DFT results

Within r²SCAN, Sc3B4Sb in P-6m2 is found to have a net magnetization of 0.00 Bohr magnetons per atom.
Within r²SCAN, GdBiV5O14(PO4) in P1, #1 (remark: the magnetic order is undecided) is found to have a net magnetization of 0.27 Bohr magnetons per atom.
Rh5Ge4 in R3, #146 was studied in GGA-PBEsol, where its net magnetization equals 0.00 Bohr magnetons per atom.
Within r2SCANh, NbFeOsAl in F-43m is found to have a net magnetization of 0.00 Bohr magnetons per atom.
Within HSE06+D3, In2TeSe2 in R-3m, #166 is found to have a net magnetization of 0.00 Bohr magnetons per atom.
Mg3In28CrN32 in P3m1 was studied in r2SCANh, where its net magnetization equals 0.00 Bohr magnetons per atom.
Within r²SCAN, UReB4 in Pmmm is found to have a net magnetization of 0.00 Bohr magnetons per atom.
La4ThAu2Bi in I4/mcm was studied in r2SCAN+rVV10, where its net magnetization equals 0.34 Bohr magnetons per atom.
Cu2InAlO4 in P2/c, #13 was studied in r²SCAN, where its net magnetization equals 0.00 Bohr magnetons per atom.
Within r2SCAN+U+rVV10, Cu23O12 in P-3m1, #164 (remark: the magnetic order is undecided) is found to have a net magnetization of 0.03 Bohr magnetons per atom.
Within r²SCAN, Sc2S3 in C2/m, #12 is found to have a net magnetization of 0.00 Bohr magnetons per atom.
Within r²SCAN, Rb2GeBr4 in P42/m, #84 is found to have a net magnetization of 0.00 Bohr magnetons per atom.
Within r2SCAN+rVV10, Be2Si2C3 in P42/nmc, #137 is found to have a net magnetization of 0.00 Bohr magnetons per atom.
Mg2MnN2 in P-3m1, #164 was studied in r2SCAN+rVV10 (remark: the magnetic order is undecided), where its net magnetization equals 0.00 Bohr magnetons per atom.
Zn13Ga2O16 in R-3m, #166 was studied in r²SCAN, where its net magnetization equals 0.00 Bohr magnetons per atom.
Within r²SCAN, Zr4NbHgCdTlB8 in P3m1, #156 is found to have a net magnetization of 0.00 Bohr magnetons per atom.